crystal	system	theory	remark	energy with respect to 0.937 rutile TiO2 + 0.063 rutile SnO2 [meV per formula unit]
rutile-structured TiO2 with Ti-site Sn substitution (1 in 16 f.u.)	stress-free	PBEsol	not checked against measurements	21.5